First-principles data

According to PBEsol ΔSCF on r2SCAN+rVV10 geometries, a surface Hf atom (bonded to 5 O, and to F of the adsorbate; 1.3 Å below the adsorbate-free surface's top heavy atom) beside reacted NF3 (split into NO (with O from the slab, on O) and 3 × F (on Hf)) on hydroxylated monoclinic HfO2(001), with 7.6 bridging OH per nm² (coverage 0.95 per nm²) (remark: its lab check passed, but had no case like this; other products may be lower; less sure for a transition metal in a compound) has a core-level Hf 4f7/2 binding-energy shift (relative to the substrate's own line) of 0.04 eV.